First-principles data

Al,Ti-codoped polar orthorhombic (Pca2_1) Hf₀.₅Zr₀.₅O₂ with Al on 6.25% and Ti on 3.12% of the cation sites and compensating vacancies on 1.56% of the O sites, zero external stress, one Zr₁₅Hf₁₄Al₂TiO₆₃ SQS supercell, one domain, index 1 for the long axis and 3 for the polar axis, pointing along P relative to fluorite; r2SCAN+rVV10 (remark: not checked against measurements); elastic constant C44 73 GPa; elastic constant C55 54 GPa; elastic constant C66 102 GPa
polar o-ZrO₂ co-doped with cation-site Sc (6.25%) and anion-site Cl (3.12%), zero external stress, one Zr₃₀Sc₂O₆₂Cl₂ SQS supercell, one domain, index 1 for the long axis and 3 for the polar axis, pointing along P relative to fluorite; r2SCAN+rVV10 (remark: not checked against measurements); elastic constant C44 81 GPa; elastic constant C55 83 GPa; elastic constant C66 117 GPa
polar orthorhombic (Pca21) Hf0.5Zr0.5O2 with Gd on 6.25% of the cation sites, Si on 3.12% of the cation sites and compensating vacancies on 1.56% of the O sites, stress-free, one quasi-random Zr15Hf14Gd2SiO63 cell, single domain, axis 1 the long one and 3 along the polarization as counted from fluorite; r2SCAN+rVV10 (remark: not checked against measurements); elastic constant C44 73 GPa; elastic constant C55 69 GPa; elastic constant C66 108 GPa
Hf₀.₂₅Zr₀.₇₅O₂ (polar orthorhombic Pca2₁) doped with La on 6.25% of the cation sublattice and charge-balanced by vacancies on 1.56% of O sites, zero external stress, one Zr₂₃Hf₇La₂O₆₃ SQS supercell, one domain, index 1 for the long axis and 3 for the polar axis, pointing along P relative to fluorite; HSE (remark: not checked against measurements); elastic constant C44 85 GPa; elastic constant C55 70 GPa; elastic constant C66 105 GPa
cation-codoped polar orthorhombic Hf₀.₅Zr₀.₅O₂ containing Al (6.25% of cation sites) and Ta (6.25% of cation sites), (001) film, 0% biaxial strain, Hf₁₄Zr₁₄Al₂Ta₂O₆₄ SQS cell, single domain, axis 1 = long axis, axis 3 ∥ P (fluorite reference); GGA-PBEsol (remark: not checked against measurements); elastic constant C44 82 GPa; elastic constant C55 75 GPa; elastic constant C66 115 GPa
polar o-HfO₂ co-doped with cation-site Y (3.12%) and anion-site F (1.56%), zero external stress, one Hf₃₁YO₆₃F SQS supercell, one domain, index 1 for the long axis and 3 for the polar axis, pointing along P relative to fluorite; r²SCAN (remark: not checked against measurements); elastic constant C44 95 GPa; elastic constant C55 91 GPa; elastic constant C66 133 GPa
cation-codoped polar orthorhombic ZrO₂ containing Si (3.12% of cation sites) and Ce (3.12% of cation sites), zero external stress, one Zr₃₀SiCeO₆₄ SQS supercell, one domain, index 1 for the long axis and 3 for the polar axis, pointing along P relative to fluorite; HSE (remark: not checked against measurements); elastic constant C44 77 GPa; elastic constant C55 59 GPa; elastic constant C66 101 GPa